According to ωB97M-V/SMD//B3LYP-D4, the aqueous reaction H4F2N2Si2 (SMILES F[Si]1(F)N[SiH2]N1) + H3PO4 → SiF2(NHSiH2NH2)(OP(O)(OH)2) (1 M undissociated species in pure water, implicit solvent only) (remark: checked against only a few measurements) has a ΔG_rxn at 25 °C of -112.6 kJ mol⁻¹ and an electronic energy of reaction of -175.3 kJ mol⁻¹. At the DFT (r2SCAN) level, interstitial Si in monoclinic HfO2 (space group P21/c) shows a nearest-neighbour Si–O distance, charge state -2 of 1.85 Å.